r2SCAN gives CoNi₂B (space group P1, No. 1) (remark: doubtful: the cells may differ in a second way, such as a distortion that only some of them made, so their differences needn't come from the stated change) a ΔE_mix vs. I4̄2m Ni₃B and I4̄2m Co₃B of 22.95 meV per atom.